Simulation summary

* monoclinic WO3 (space group P21/c), -1% uniaxial strain along [100]: HSE06 (remark: doubtful) E(ε) − E(0) -0.080 meV atom⁻¹, tension-positive uniaxial stress 0.066 GPa
* wurtzite BP (space group P63mc), +1.6% uniaxial strain along [0001], other dimensions held: PBEsol E(ε) − E(0) 4.060 meV atom⁻¹, tension-positive uniaxial stress 7.088 GPa
* InGaTe3 (space group Cmc21), +4.5% uniaxial strain along [100], other dimensions held: rVV10 E(ε) − E(0) 11.24 meV atom⁻¹, tension-positive uniaxial stress 2.265 GPa
* HfO2 (space group Pca21), +1% uniaxial strain along [100], other dimensions held: PBEsol E(ε) − E(0) 1.315 meV atom⁻¹, tension-positive uniaxial stress 3.756 GPa
* ZnPbF6 (space group R-3, rhombohedral), +3% strain along the [1-100] axis, no transverse cell relaxation: MACE-MPA-0 (machine-learned potential) E(ε) − E(0) 2.703 meV atom⁻¹, tension-positive uniaxial stress 1.849 GPa
* PNO (space group Cc, monoclinic), under biaxial strain of +2% in the (001) plane: PBEsol E(ε) − E(0) 2.097 meV atom⁻¹, average in-plane stress (tensile positive) 1.453 GPa
* KHBr2 (space group R-3m), -3.6% uniaxial strain along [1-100], other dimensions held: PBEsol E(ε) − E(0) 1.627 meV atom⁻¹, tension-positive uniaxial stress -0.405 GPa
* Sr2ZnO2Br2 (space group C2/m, monoclinic), under biaxial strain of +0.5% in the (100) plane: r2SCAN E(ε) − E(0) 0.221 meV atom⁻¹, average in-plane stress (tensile positive) 0.321 GPa
* Cd4Hg2S3TeSe2 (space group Cm, monoclinic), under biaxial strain of -3.6% in the (001) plane: r2SCAN E(ε) − E(0) 19.16 meV atom⁻¹, average in-plane stress (tensile positive) -3.060 GPa
* kesterite Ag2ZnSiS4, uniaxially strained by -0.8% along [110]: r2SCAN+D3(BJ)-ATM E(ε) − E(0) 0.256 meV atom⁻¹, tension-positive uniaxial stress -0.500 GPa
* wolframite-type ScTaO4 (space group P2/c), +2% uniaxial strain along [100]: r2SCAN E(ε) − E(0) 2.478 meV atom⁻¹, tension-positive uniaxial stress 3.492 GPa
* YInO3 (space group Pnma), -1.5% biaxial strain in the (001) plane: r2SCAN+D3(BJ)-ATM E(ε) − E(0) 5.223 meV atom⁻¹, average in-plane stress (tensile positive) -4.412 GPa